Computed values

* triclinic LaNiO₂(O₂) (space group P1̄): r²SCAN volume 12.8 Å³/atom
* elpasolite Rb₂KScF₆ (space group Fm3̄m): HSE calculated least direct gap 8.68 eV
* tetragonal Mg₂MnF₆ (space group P4₂/mnm): r2SCAN+U shear modulus 44 GPa, Young's modulus 115 GPa
* boron trioxide-II: derived from G0W0 from HSE06 widening of HSE06's gap by G0W0 1.85 eV